In-doped cubic ZnS (F-43m) with 6.25% of the Zn sites substituted (1.6×10²¹ cm⁻³), neutral dopants in a periodic supercell, undoped r2SCAN lattice parameters, without SOC by HSE06 on r²SCAN geometries (remark: not checked against measurements) => mean energy of the minority-spin In s level in the conduction band (above the valence band edge) 3.81 eV, bottom of the minority-spin In s level in the conduction band (above the valence band edge) 3.73 eV, top of the minority-spin In s level in the conduction band (above the valence band edge) 3.83 eV, filling of the minority-spin In s level in the conduction band 0.0 %, share on In of the minority-spin In s level in the conduction band 42 %